Calculated properties

Boltzmann equation in r²SCAN gives triclinic Cs$_3$SrBiZrTe$_3$ (P$\bar{1}$, #2) a r2SCAN coherence fraction κ$_C$/(κ$_P$ + κ$_C$) at 300 K of 35 %, a ratio of κ$_L$ in the most conductive direction to that in the least conductive at 300 K (Boltzmann transport, r²SCAN) of 1.09, a smallest principal value of the lattice thermal conductivity tensor at 300 K from the Boltzmann transport equation with r²SCAN of 0.27 W m⁻¹ K⁻¹, a mean phonon Γ/ω (r2SCAN, 300 K) of 5.6 % and a mean κ$_{lat}$ at T = 300 K obtained by solving the phonon Boltzmann equation with r2SCAN force constants of 0.28 W m⁻¹ K⁻¹.